Computed values

According to PBE, the PtAu3(010) surface (C2/m) (8.5 Å thick film) (remark: doubtful: it includes the strain energy of another functional's geometry) has a specific surface energy of 1.1 J m-2. According to CHGNet 0.3.0 (machine-learned potential), the (100) surface of NiFe (C2/m) (12.3 Å film) has a specific surface energy of 1.1 J m-2. At the LDA (VWN) level, the hcp Co(0001) surface (P63/mmc) (15.9 Å thick film) (remark: doubtful: it includes the strain energy of another functional's geometry) shows a specific surface energy of 2.8 J m-2. In the lab, Co (β (HCP), P63/mmc) shows a mean surface energy of 2.1 J/m². According to PW91, the (001) surface of Nb3N5 (Cmcm) (5.2 Å film) (remark: doubtful: it includes the strain energy of another functional's geometry) has a specific surface energy of 1.5 J m-2. At the PBE level, the (110) surface of TiNbRu2 (P4/mmm) (8.6 Å film) (remark: doubtful: it includes the strain energy of another functional's geometry) shows a specific surface energy of 2.3 J m-2. According to PET-MAD-S 1.6 (machine-learned potential), the Pd3B(001) surface (Pnma) (9.7 Å thick film) has a specific surface energy of 1.5 J m-2. According to Stillinger-Weber (force field), the HgZn4Se4Te(100) surface (Imm2) (8.4 Å thick film) has a specific surface energy of 0.8 J m-2. According to PBE, the FeB-type TiSi(010) surface (5.4 Å thick film) (remark: doubtful: it includes the strain energy of another functional's geometry) has a specific surface energy of 1.9 J m-2. According to PBEsol, the vacancy-ordered double perovskite Cs2PbCl6(111) surface (Fm-3m) (18.8 Å thick film) (remark: doubtful: it includes the strain energy of another functional's geometry) has a specific surface energy of 0.1 J m-2. According to PBEsol, the (110) surface of YAuPb (F-43m) (11.9 Å film) has a specific surface energy of 1.2 J m-2. At the PBEsol level, the (010) surface of Ga4PAsSb2 (Cm) (4.1 Å film) shows a specific surface energy of 0.5 J m-2. At the MACE-MPA-0 (machine-learned potential) level, the (11-20) surface of Mg2SSe (R3m) (6.2 Å film) shows a specific surface energy of 0.5 J m-2. At the MACE-MPA-0+D3(BJ) (machine-learned potential) level, the ordered Sn0.5Si0.5O2(010) surface (Cmmm) (6.5 Å thick film) shows a specific surface energy of 1.3 J m-2. According to LDA, the (110) surface of V2CB (P4/mmm) (8.4 Å film) (remark: doubtful: it includes the strain energy of another functional's geometry) has a specific surface energy of 2.0 J m-2. At the r2SCAN level, the (11-20) surface of NiSnSb2 (R3m) (8.3 Å film) (remark: doubtful: it includes the strain energy of another functional's geometry) shows a specific surface energy of 0.2 J m-2. According to LDA, the (10-10) surface of wurtzite AlN (P63mc) (5.4 Å film) (remark: doubtful: it includes the strain energy of another functional's geometry) has a specific surface energy of 2.5 J m-2. At the PET-OMat-S (machine-learned potential) level, the rutile SnO2(100) surface (P42/mnm) (9.5 Å thick film) shows a specific surface energy of 1.1 J m-2. According to vdW-DF-C09, the CaMgSi(11-20) surface (P-6m2) (11.4 Å thick film) (remark: doubtful: it includes the strain energy of another functional's geometry) has a specific surface energy of 1.1 J m-2. At the LDA level, the InSe(001) surface (Pnnm) (12.4 Å thick film) (remark: doubtful: it includes the strain energy of another functional's geometry) shows a specific surface energy of 0.7 J m-2. According to r2SCAN, the ThCr2Si2-type BaRh2As2(101) surface (3.8 Å thick film) (remark: doubtful: it includes the strain energy of another functional's geometry) has a specific surface energy of 1.0 J m-2. At the MACE-MPA-0 (machine-learned potential) level, the ordered Sc0.5In0.5N(10-10) surface (R-3m) (4.7 Å thick film) shows a specific surface energy of 1.8 J m-2. At the rev-vdW-DF2 level, the PdPtGeSi(100) surface (Pmn21) (7.1 Å thick film) (remark: doubtful: it includes the strain energy of another functional's geometry) shows a specific surface energy of 1.5 J m-2. According to WC, the ZnInAlO4(11-20) surface (R3m) (4.9 Å thick film) (remark: doubtful: it includes the strain energy of another functional's geometry) has a specific surface energy of 1.5 J m-2. At the LDA level, the (010) surface of Ta2AsP (Imm2) (6.7 Å film) shows a specific surface energy of 2.9 J m-2. According to PET-OMat-S (machine-learned potential), the CoPd(11-20) surface (R-3m) (5.4 Å thick film) has a specific surface energy of 1.7 J m-2. According to PET-MAD-S 1.6 (machine-learned potential), the Li2HCl(11-20) surface (R-3m) (15.0 Å thick film) has a specific surface energy of 0.3 J m-2. At the PBEsol level, the HgZnSSe(11-20) surface (P3m1) (8.0 Å thick film) shows a specific surface energy of 0.1 J m-2. At the optB88-vdW level, the wurtzite AlP(10-10) surface (6.7 Å thick film) (remark: doubtful: it includes the strain energy of another functional's geometry) shows a specific surface energy of 1.0 J m-2. According to PBEsol, the ordered Mg0.8Zn0.2O(100) surface (C2/m) (17.2 Å thick film) has a specific surface energy of 3.1 J m-2. According to rev-vdW-DF2, the β-MoSi2(0001) surface (P6222) (11.0 Å thick film) (remark: doubtful: it includes the strain energy of another functional's geometry) has a specific surface energy of 2.3 J m-2. At the LDA level, the ordered Hg0.8Zn0.2Te(100) surface (I-4m2) (9.3 Å thick film) (remark: doubtful: it includes the strain energy of another functional's geometry) shows a specific surface energy of 0.3 J m-2. According to PBE, the TiNbB2(100) surface (Pmn21) (6.2 Å thick film) has a specific surface energy of 3.3 J m-2.